First-principles data

Within r2SCAN+D3(BJ)-ATM, Na2LiNb3O6 (Cm) (remark: doubtful: it includes the strain energy of another functional's geometry) is found to have a ΔH_mix relative to LiNbO₂ (R3m) and NaNbO₂ (R3m) of 19.41 meV atom⁻¹.